Computed values

[DFT-LDA] As3 Ga1 In5 N3 (space group P31m): cell parameter a = 6.497 Å, lattice parameter c = 6.504 Å